Nb2SiTe4 [P21/c], (001) surface, ending in 2 Te over Nb2Si, from the bulk band edges / DFT-HSE06 / ionization energy: 4.6 eV
Fe1 Pt2 Ti1 [I4/mmm, no. 139], (001) face, terminated by 2 Pt, with TiFe beneath / DFT-r2SCAN / work function Φ: 4.7 eV
Al3 Pt2 [P-3m1, no. 164], aluminum diffusing interstitially, path: the easiest that leads in all three directions / r2SCAN on a learned potential's paths / migration barrier E<sub>m</sub> for 3D percolation: 1.28 eV
Tl3PS4 [Pnma], (001) surface, ending in Tl over S, 2 S (out of PS2), P (out of PS2) and 2 Tl, from the bulk band edges / DFT-HSE06 / electron affinity χ: 3.1 eV
In4 Ir1 La1 [Cmcm, no. 63], (010) face, terminated by a half layer of In, with In beneath / DFT-r2SCAN / mean of the two principal surface stresses (tension positive): 0.4 N/m
ZnF2 [Pbcn], (010) surface, ending in 2 F over Zn, from the bulk band edges / DFT-r2SCAN / ionization energy: 8.4 eV
Cu1 O8 Sc1 W2 [P-1, no. 2], (010) face, terminated by a half layer of Cu, with O beneath / DFT-r2SCAN / mean of the two principal surface stresses (tension positive): 0.3 N/m
Ba2 O3 Pd1 [Immm, no. 71], (101) face, Ba-terminated, with O beneath, from the bulk band edges / DFT-HSE06 / electron affinity χ: 1.1 eV
Au1 In1 Y2 [P4/mmm, no. 123], (100) face, terminated by 2 Y, with AuIn beneath / DFT-r2SCAN / work function Φ: 3.2 eV
LiInSe2 [Pna21], Li on In's site / r2SCAN+rVV10 with HSE06 band edges / trap level E<sub>t</sub> − E<sub>v</sub> (-/2-): 1.44 eV / trap depth E<sub>c</sub> − E<sub>t</sub> (-/2-): 1.22 eV
ordered Ba<sub>0.5</sub>Sr<sub>0.5</sub>AgP [P-3m1, no. 164], (0001) face, terminated by a half layer of Sr, with AgP beneath, from the bulk band edges / r2SCAN+rVV10 (remark: The ionisation energy lies outside the usual range, so it may be wrong) / ionization energy: 1.5 eV
Ca1 F6 Mo1 [R-3, no. 148], (0001) face, Ca-terminated, with 3 F beneath, from the bulk band edges / DFT-HSE06 / ionization energy: 7.6 eV
O12 W1 Y6 [R-3, no. 148], (11-20) face, Y-terminated, with O beneath, from the bulk band edges / DFT-HSE06 / electron affinity χ: 0.4 eV
Al2 Cu1 Mg1 [Cmcm, no. 63], (010) face, Mg-terminated, with 2 Al beneath / DFT-r2SCAN / work function Φ: 3.6 eV
Co1 S3 Sb1 [Pnma, no. 62], hydrogen interstitial (H<sub>i</sub>) / r2SCAN with HSE06 band edges / no. of unpaired e⁻ (charge +1): 0.00 / no. of unpaired e⁻ (charge 0): 1
C1 Fe1 Sc2 Zn1 [P4/mmm, no. 123], (001) face, Sc<sub>2</sub>C-terminated, with FeZn beneath and, on the other side, FeZn-terminated, with Sc<sub>2</sub>C beneath / DFT-r2SCAN / mean surface excess energy per unit area: 1.94 J/m^2 / average tensile surface stress (τ<sub>11</sub> + τ<sub>22</sub>)/2: 1.5 N/m